| crystal | system | method | remark | ¹⁷O C_Q [MHz] | EFG tensor asymmetry |
|---|---|---|---|---|---|
| amorphous indium-zinc oxide (2:1 In:Zn) | O atom (bonded to 4 In; 3.17 Å from the defect) at interstitial H (charge +1; as a hydroxyl; nearest metals In at 2.6 Å, In at 2.7 Å, In at 2.8 Å, In at 2.9 Å and In at 3.0 Å) | r²SCAN | such values missed their lab check; a learned potential made the glass | -2.36 | 0.52 |
| amorphous In-Ga oxide (In:Ga = 2:1) | O atom (neighbours In at 2.12 Å (which has 6 O), In at 2.15 Å (3 O), In at 2.19 Å (6 O); 3.67 Å from the defect) at an O vacancy (charge 0; the missing O was bonded to 4 In; nearest metals In at 1.8 Å, In at 2.1 Å, In at 2.3 Å, In at 2.7 Å and Ga at 3.7 Å) | HSE06 on r2SCAN geometries | such values missed their lab check; a learned potential made the glass; the sign means little, as η is near 1 | 3.45 | 0.92 |
| amorphous indium-gallium oxide (1:5 In:Ga) | O atom (bonded to 1 In and 2 Ga at 1.84 to 2.07 Å), sample 7, generated by quenching, no defect introduced | r²SCAN | such values missed their lab check; a learned potential made the glass | 4.70 | 0.17 |